Computed values

[DFT-r2SCAN] ErH2 on β-Ga2O3(100): interface energy = -3.11 J/m²
[r2SCAN+rVV10] Mo(110)/BaO-terminated BaTiO₃(001) (cubic perovskite structure) (remark: the interface didn't stay intact): interfacial separation = 2.41 angstrom
[r2SCAN+rVV10 with HSE06 band edges] F-43m ZnS(110) on R3c BiFeO3(11-20): valence band discontinuity ΔE_v (positive if higher in ZnS) = 0.87 eV, conduction band discontinuity ΔE_c (positive if higher in ZnS) = 0.89 eV
[r2SCAN+rVV10] Fe(110)/TiO₂(101) (anatase structure) (remark: this method failed a lab check: a work of adhesion's change between two substrates): work of separation W_sep = 1.70 J/m², adhesion work (no more than twice the surface energy of the metal) = 1.70 J/m², contact angle = 114 degrees
[DFT-HSE06] F-43m ZnS(110) on F-43m BeSe(110) (remark: this method missed its lab check): conduction band discontinuity ΔE_c (positive if higher in ZnS) = -0.51 eV
[r2SCAN+rVV10] GaBO₃(101̄4) [R3̄c]/SrTiO₃(110) [Pm3̄m] stack: work of separation W_sep = 1.59 J/m², smallest cross-interface atomic separation = 1.43 angstrom, interface dipole (ID) = 1.25 eV
[DFT-r2SCAN] Si₀.₅Ge₀.₅ on Ge(001) with a substitutional Tl impurity (Ge or Si site) at the interface, 1.55 x 10^14 cm^-2 (remark: the alloy is an ordered stand-in): ΔE vs. main interface site (Ge site, Ge interior) = -0.02 eV, substitutional dopant energy in the sixth germanium atomic layer from the interface, referenced to the primary interface site = -0.01 eV, relative energy (Ge site in the 3rd Ge atomic layer vs. main interface site) = 0.00 eV, substitutional impurity energy in the second atomic plane of germanium, referenced to the principal interface site = 0.01 eV, total energy with the impurity replacing Ge in the first atomic layer of Ge minus that with it at the main interface site = 0.07 eV, relative energy E_rel at the germanium site in the 1st atomic plane of Si₀.₅Ge₀.₅ (main interface site taken as zero) = 0.12 eV
[r2SCAN+rVV10] LuMg(110) [Pm3̄m]/GeS(001) [Pnma] stack: smallest cross-interface atomic separation = 2.41 angstrom, interface dipole (ID) = -0.56 eV
[HSE06 with r2SCAN's spin-orbit shift] In2Se3-oct/Sb₂Te₂Se van der Waals heterostructure (remark: unreliable, as it has next to no gap): calculated bandgap of Sb₂Te₂Se = 0.762 eV, calculated bandgap of In₂Se₃-oct = 1.504 eV
[r2SCAN+rVV10] Mo₂GaC(101̄0) [P6₃/mmc]/InP(110) [F4̄3m] stack (remark: this method failed a lab check: work of separation): work of separation W_sep = 1.02 J/m²
[r2SCAN+rVV10] P63/mmc Zr(0001) on Fm-3m VN(100): work of separation W_sep = 3.67 J/m², smallest cross-interface atomic separation = 2.15 angstrom, contact potential difference Φ(Zr) − Φ(VN) = 0.58 eV
[r2SCAN with hybrid band edges] MgO gate dielectric on Si (remark: a learned potential made the glass; this method failed its lab check): electron tunneling barrier = 1.363 eV, hole tunneling barrier = 3.18 eV